Calculations on a surface S atom (bonded to H and Zn, and to Mo of the adsorbate; accepting an H bond from S, donating an H bond to S; 0.1 Å below the adsorbate-free surface's top heavy atom) beside intact adsorbed MoO2Cl2 on zinc-blende ZnS(110) at one H₂S per top Zn, of which 1/3 have split into SH and H (0.82 nm⁻² coverage) with r2SCAN on r2SCAN+rVV10 geometries (remark: the surface is metastable, as it has a lower form) yield a Bader charge of S (ground state) of -0.43 e and a Bader charge of S (with the core hole, counting its charge) of -0.34 e.